DFT results

Calculations on one Cd atom on free-standing single-layer h-BN with a one-ring hole of six atoms, mono-H-terminated at its 6 rim atoms with r²SCAN+rVV10 (remark: not checked against measurements) yield a permeation barrier across the sheet, referenced to the landing site of 1.87 eV.
Calculations on Ru-doped Mo(100) (one substitutional dopant, site 1.4 Å below the surface) with rev-vdW-DF2 yield a h_Ru above the clean-surface top atomic plane of -1.39 Å, a Ru off-centering distance of 0.15 Å, a r(Ru–nearest Mo) of 2.51 Å, a net Bader charge of Ru of -0.71 e and a greatest distance moved by a host atom of 0.07 Å.
Calculations on the Si-terminated fluorite CoSi2(111) / about 10 Å of melt-quenched TaN / Si-terminated fluorite CoSi2(111) junction (lowest-energy of 3 small samples, listed bottom to top, close-packed rows parallel, both leads aligned) with r2SCAN (remark: a learned potential made the glass) yield a sum of net atomic Bader charges in the bottom CoSi<sub>2</sub> per unit area of 1.6 e/nm², a Q<sub>Bader</sub>/A of the TaN of 1.7 e/nm² and a net Bader charge per unit area on the top CoSi<sub>2</sub> of -3.3 e/nm².
With CCSD(T)//ωB97X-D3(BJ), we obtain for gaseous LaI3 (name: lanthanum triiodide) (remark: not checked against measurements) an adiabatic ionization energy (rearranged cation) of 8.72 eV and an EA_ad of 1.94 eV.
With r²SCAN ΔSCF on r²SCAN+rVV10 geometries, we obtain for a C atom (bonded to 2 H, C and Al; one of 3 alike) of intact adsorbed AlEt3 on p(2×2)-O/Ir(111) (0.25 ML, fcc hollow) (adsorbed at an areal density of 0.98/nm²) (remark: not checked against measurements; at best metastable, as a reacted form is lower) a core-level C 1s binding-energy shift (relative to C bonded to 2 H, C and Al in gaseous AlEt3, after adding the adsorbate-free surface's work function) of -1.11 eV, an initial-state part of the C 1s shift (relative to C bonded to 2 H, C and Al in gaseous AlEt3, after adding the adsorbate-free surface's work function) of 0.86 eV and a final-state (screening) part of the C 1s shift (relative to C bonded to 2 H, C and Al in gaseous AlEt3, after adding the adsorbate-free surface's work function) of -1.97 eV.
With r²SCAN+rVV10, we obtain for the reaction [C4H9S]* + Ru(dmbd)(CO)3 → [C4H9S]Ru(dmbd)(CO)2* + CO (Ru(dmbd)(CO)3 = tricarbonyl(2,3-dimethylbutadiene)ruthenium) at a full inhibitor layer of butanethiol (bound by BuSH → C4H9S* + ½ H2; 6.1 per nm²), less one molecule per cell, on bare Cu(111) surface (1.48 nm² periodic slab model) (remark: not checked against measurements; a higher saddle may lie on the way; a spectator ligand has slipped on or left its metal) an E<sub>TS</sub> relative to the separated reactants of 2.52 eV and an activation barrier from the adsorbed state of 3.13 eV.
With rev-vdW-DF2, we obtain for Ni/Si-terminated NiSi(111) with adsorbed SiCl<sub>2</sub>CH<sub>3</sub> a q<sub>Bader</sub>(ads) of -0.12 e, an adsorption-induced work function change at a coverage of one adsorbate per 1.16 nm² of -0.03 eV and an upper end of the adsorbate's harmonic vibrational spectrum of 3032 cm⁻¹.
With optB88-vdW//rev-vdW-DF2, we obtain for the reaction CH2OH* → CH2* + OH* on Ru(0001) (remark: not checked against measurements) a Δ<sub>r</sub>E for separately adsorbed species of -0.86 eV.
With ωB97X-D3(BJ), we obtain for gaseous Pd(PF3)3 (name: tris(trifluorophosphine)palladium) a ZPE correction of 0.842 eV.
Calculations on the reaction Si-OH + HF → Si-F + H2O of one molecule with one Si-OH bond in amorphous SiO<sub>2</sub> network averaging 1/6 OH group per Si atom (model stoichiometry Si<sub>36</sub>O<sub>75</sub>H<sub>6</sub>) (single site chosen for low TS energy, bond length: 1.62 Å, attacked Si coordination: 4 O, leaving O coordination: 1 H + 1 Si, bond angle at that O: 118°) with rev-vdW-DF2 on r²SCAN+rVV10 geometries (remark: barely checked against measurements; the glass is a bond-switching model; probably about 0.2 eV too low, to judge by coupled cluster on molecules; the highest of 2 saddles) yield a transition-state energy relative to the gas-phase molecule and pristine glass of 0.35 eV and an energy barrier relative to the most stable pre-reaction complex at the bond of 0.85 eV.
With r²SCAN on r²SCAN+rVV10 geometries, we obtain for a surface O atom (bonded to Si, and to Si of the adsorbate; 0.4 Å below the adsorbate-free surface's top heavy atom) beside the adsorbed product of the step O-H* + Si(nPr)Cl3 → O-Si(nPr)Cl2* + HCl on amorphous SiO<sub>2</sub> surface at a coverage of 4.1 OH per nm² (adsorbed at an areal density of 0.69/nm²) (remark: one small patch, and a learned potential made the glass; the surface is metastable, as it has a lower form; the product may have lower forms) a Bader atomic charge q(O) in the electronic ground state of -1.62 e and a final-state partial charge on O from Bader analysis, including the charge of the core hole of -0.91 e.
Calculations on the reaction SiH3N(C(CH3)(NCH3))(CH3)* → Me-amd* + SiH3* on Sc/Si-terminated ScSi(010) (axes c < a < b) (Me-amd: N,N'-dimethylacetamidinate) with RPBE//rev-vdW-DF2 (remark: it probably has a faster way to split) yield a transition-state energy relative to the adsorbed reactant of 0.14 eV and an E<sub>a</sub>,app (from the gas-phase reactant) of -0.74 eV.
Calculations on the polar dissociation of an isolated InFI molecule to InI⁺ and F⁻ by electron impact with r²SCAN-D4//ωB97X-D3(BJ) (remark: not checked against measurements) yield a 0 K thermochemical threshold energy of 8.50 eV.
Calculations on the first intermediate in the aqueous cleavage of the Si-Si bond of Si(GeH3)(SiH3)(OH)-SiH3 (a cluster model of SiGe) by OH⁻ (3 further explicit waters, etchant at 1 mol/L, associative path; at this point: adduct) with ωB97M-V/SMD//B3LYP-D4 yield a Wiberg bond order between the central Si and the leaving Si of 0.92, an IAO charge on the central Si atom of 0.86 e and an IAO charge on the leaving Si of 0.29 e.
Calculations on the reaction Ti(Cp)* → Ti(cyclo[CCHCHCHCH])* + H* on Si-terminated C49-TiSi2(021) (axes a < c < b) with RPBE//rev-vdW-DF2 (remark: this method puts whole depositions too far uphill) yield a Δ<sub>r</sub>E for separately adsorbed species of 0.70 eV.
Calculations on the band of the antisymmetric N-H stretch of NH2 bonded to Al and Hf (one mode per cell) at the reacting site after the step N-H* + HfCl4 → N-HfCl3* + HCl on (10-10) surface of AlN with one NH<sub>2</sub> group bonded to each outermost aluminum and one hydrogen atom to each outermost nitrogen (slab model with a cell area of 0.9 nm²) with PBEsol (remark: the product may have lower forms) yield a harmonic frequency ω of 3390 cm⁻¹.
Calculations on the etch step (*Ge)2(*SiH)GeH + NF2(g) → (*Ge)2(*SiH)Ge• + NHF2(g) (NF2• taking H) on Si0.5Ge0.5(100)-(2×1), with one H on each dimer atom (1.22 nm² cell) with HSE06-D3(BJ)//r²SCAN+rVV10 (remark: not checked against measurements; one random arrangement of the alloy) yield an energy change on adsorption of the intact reactant (negative if bound) of -0.11 eV, a ΔE<sub>rxn</sub> with reactants and products at infinite separation of -0.16 eV, a reaction energy ΔE<sub>r</sub> (free reactants to adsorbed products, desorption excluded) of -0.38 eV and a desorption energy of the gas-phase product of 0.22 eV.
Calculations on the aqueous half-reaction [Fe(C2H7O7P2)(OH)(H2O)4]⁺ + e⁻ ⇌ [Fe(C2H6O7P2)(H2O)4] + H2O (ligand, in any protonation state: 1-hydroxyethane-1,1-diphosphonate) with ωB97M-V/SMD//B3LYP-D4 with no outer waters and a literature proton hydration energy (remark: this method missed its lab check; the method's mean absolute error on like measurements is 0.49 V) yield an E° vs SHE of 1.43 V.
Calculations on Hf<sub>0.5</sub>Zr<sub>0.5</sub>O<sub>2</sub>:Ge (polar orthorhombic, Pca2_1) with Ge on 6.25% of cation sites and 3.12% of O sites vacant, the vacancies uncompensated (stress-free, one Hf<sub>15</sub>Zr<sub>15</sub>Ge<sub>2</sub>O<sub>62</sub> SQS, monodomain, 1 = long axis, 3 = polarization direction with fluorite as the nonpolar reference) with r2SCAN (remark: not checked against measurements; functionals disagree widely) yield a piezoelectric stress constant e33 of -1.50 C m⁻².
With r²SCAN ΔSCF on r²SCAN+rVV10 geometries, we obtain for an O atom (bonded to H and C, and to Rh of the surface) of intact adsorbed MeOH on bare Rh(111) (coverage 1.01 per nm²) an O 1s core-level binding energy relative to E<sub>F</sub> (calibrated against one experimental peak) of 533.00 eV.
Calculations on the gas-phase dissociative electron attachment e⁻ + Ta(NMe2)2 → Ta(NMe2) + NMe2⁻ with PBE0-D3(BJ)//ωB97X-D3(BJ) (remark: not checked against measurements) yield a 0 K thermochemical threshold energy of 3.44 eV.
Calculations on a Ga atom (bonded to 4 O; 3.83 Å from the defect) at an O vacancy (charge 0; the missing O was bonded to 1 Ga and 3 Zn; nearest metals Ga at 1.4 Å, Zn at 1.7 Å, Zn at 2.0 Å, Zn at 2.2 Å and In at 2.9 Å) in a-In–Ga–Zn–O with cation ratio In:Ga:Zn = 1:1:2 with LAK on r²SCAN geometries (remark: such values missed their lab check; a learned potential made the glass) yield a nuclear quadrupole coupling constant C_Q of ⁷¹Ga of -13.7 MHz.
With ωB97M-V//ωB97X-D3(BJ), we obtain for the gas-phase dissociation GeH3(OMe) → GeH3 + OCH3 (remark: not checked against measurements) a 0 K bond dissociation energy of 3.63 eV.
With r2SCAN, we obtain for the C<sub>O</sub> defect in monoclinic HfO<sub>2</sub> in P2<sub>1</sub>/c (charge -2, at a 4-fold site of O, C1 symmetry, local vibrational mode: the only one) (remark: may lie within the host's longitudinal optical band) a proportion of the vibrational mode's kinetic energy localised on the carbon of the defect of 0.78.